Q: What does TM give for Ti substituting for Al (next to 1 N) in rhombohedral Al₆C₃N₂ (space group R-3m) (substituted fraction x = 1/24) (remark: doubtful: it includes the strain energy of another functional's geometry)?
A: The substitution energy is 0.10 eV.